DFT results

Crystal & Symmetry & Case & Functional & Result \\
\hline
zinc copper oxide (Zn7CuO8) & #123 & biaxially strained by +2% in the (110) plane, cell otherwise fixed & SevenNet-l3i5 (machine-learned potential) & energy relative to the unstrained structure 9.301 meV/atom; average in-plane stress (tensile positive) 7.174 GPa \\
sodium thulium selenide (NaTmSe2) & #166 & - & DFT (LDA) & net spin moment 0.45 μB per atom \\